Calculated properties

[r²SCAN] amorphous multicomponent oxide with In, Ga and Zn cations in a mole ratio of 2:2:1, Ga atom (neighbours O at 1.86, 1.87 and 1.88 Å; H at 1.57 Å; nearest metal Zn at 3.14 Å; 1.57 Å from the defect) at interstitial H (charge -1; as H on metal; nearest metals Ga at 1.6 Å, Ga at 2.4 Å, Zn at 2.5 Å, Zn at 3.0 Å and In at 3.5 Å) (remark: such values missed their lab check; a learned potential made the glass; usually not the lowest form at this charge; includes a lasting rearrangement of the glass): NQCC C_Q for Ga-71 = -17.1 MHz, quadrupolar asymmetry = 0.70
[harmonic transition-state theory on RPBE//rev-vdW-DF2] *SiI2 → *SiI + *I on CoSi2(111) (Si-terminated): log₁₀ of the forward rate constant kf (s⁻¹) at 200 °C = 9.8, log₁₀ of the forward rate constant kf (s⁻¹) at 300 °C = 10.3, log₁₀ of the forward rate constant kf (s⁻¹) at 400 °C = 10.6, log10 of the reverse rate coefficient in s⁻¹ per surface site at 300 °C, for unit coverages of the reacting species = 5.7, log10 of the reaction probability per gas-surface collision at 300 °C = 0.0